Simulation summary

* monoclinic VTa2Nb2 (C2/m): r2SCAN calculated density 11.59 g/cm³, nearest-neighbor distance averaged over all atoms 2.751 Å, lattice parameter a 13.29 Å, b 4.582 Å, lattice constant c 2.846 Å, lattice parameter β (conventional cell) 98.04 °
* tetragonal HgCu4 (I4/m): SG4 volume 13 Å³ per atom
* tetragonal LiCd2GaO4 (I-42m): TASK calculated band-gap energy 2.4 eV
* tetragonal PbMg2H6 (P4/mmm): AFQMC cohesion energy 2.225 eV atom⁻¹
* MoWNb2S4Se4 (Pmm2): HSE03 calculated band-gap energy 0.0 eV
* trigonal CoNi3Pd2 (P3m1): PBEsol net spin moment 0.7 Bohr magnetons per atom
* rhombohedral Na2Li2CaP2 (R-3m): WC conduction-band effective mass 0.46 mₑ
* hexagonal Ti4InAl (P-6m2): SOGGA11 volume 18 Å³ per atom
* orthorhombic LaNiO3 (Imma): HSE06 heat of formation -2.2 eV atom⁻¹
* cubic TiCr2 (Fd-3m), +1% strain along [111], no Poisson relaxation: r2SCAN DOS within ~0.2 eV of E_F 0.484 states/eV per atom, energy relative to the unstrained structure 1.347 meV/atom, longitudinal stress in uniaxial tension (+) or compression (−) 3.232 GPa
* monoclinic Rb2LaYTe4 (P2/m): vdW-DF-cx heat of formation -1.5 eV atom⁻¹
* cubic Ca3SnSe4 (Pm-3m): HSE06 (remark: doubtful: it includes the strain energy of another functional's geometry) mixing enthalpy with respect to Fm-3m SnSe and Fm-3m CaSe 63.45 meV/atom
* HfZr2N (C2), -0.5% uniaxial strain along [100]: HSE06 calculated band-gap energy 0.0 eV
* hexagonal W2Se3Te (P-6m2): PBEsol (remark: doubtful: it includes the strain energy of another functional's geometry) heat of formation -0.4 eV atom⁻¹
* monoclinic Ba2CuNiO4 (C2/m), ε_biax = -3% in the (001) plane, all other strains zero: PBEsol (remark: without LO-TO splitting) highest optical phonon frequency at Γ 585 1/cm
* monoclinic Lu4Te3SeS3 (C2): vdW-DF-cx calculated lowest direct band-gap energy E_dir 1.137 eV